DFT results

- Hf2TiAl in P4/mmm: DFT (r2SCAN) formation energy -0.24 eV/atom
- PrRhIn5 in P4/mmm: DFT (r2SCAN) formation energy -0.58 eV/atom
- La5Ni4 in C2/m: DFT (r2SCAN) formation energy -0.23 eV/atom
- ErTmO2(CN2) in P3m1: DFT (r2SCAN) formation energy -2.47 eV/atom
- VCoNiPt in Pmmm: DFT (r2SCAN) formation energy -0.28 eV/atom
- Sr2Pd5Au12 in R-3m: DFT (r2SCAN) formation energy -0.37 eV/atom
- MgCu6Al2 in C2/c: DFT (r2SCAN) formation energy -0.13 eV/atom
- CsIOF4 in Pnma: DFT (r2SCAN) formation energy -1.90 eV/atom
- C10H18Cl2CoN6 in P-1: r2SCAN+rVV10 formation energy -0.21 eV/atom
- Hf2V3Ni in R-3m: DFT (r2SCAN) formation energy -0.17 eV/atom
- PuBO3 in P21/m: r2SCAN+U formation energy -3.21 eV/atom
- Rb3Ce2AcSe6 in C2/m: r2SCAN+rVV10 formation energy -2.04 eV/atom
- SrPdZrTe3 in P21/m: r2SCAN+rVV10 formation energy -1.24 eV/atom
- Ca3CmTi4O12 in Pm: r2SCAN+U formation energy -3.46 eV/atom
- Cs4KCuSb2 in R-3m: r2SCAN+rVV10 formation energy -0.47 eV/atom
- BaPd3Bi in Imma: r2SCAN+rVV10 formation energy -0.51 eV/atom
- TlAlF4 in I4/mcm: DFT (r2SCAN) formation energy -3.26 eV/atom
- Ra3Pb(SO4)4 in Pm: DFT (r2SCAN) formation energy -2.20 eV/atom
- LiIn in Fd-3m: DFT (r2SCAN) formation energy -0.36 eV/atom
- NaCeIn2I6 in R3: r2SCAN+U formation energy -1.18 eV/atom
- SiCH2Cl3 in P21/c: r2SCAN+rVV10 formation energy -0.92 eV/atom
- Pb(OH)Cl in Pnma: DFT (r2SCAN) formation energy -1.29 eV/atom [lab value: formation enthalpy = -110.1 kcal/mol (laurionite)]
- KNa2LiH4 in Cmcm: DFT (r2SCAN) formation energy -0.32 eV/atom
- LaPt2In7 in I4/mmm: DFT (r2SCAN) formation energy -0.62 eV/atom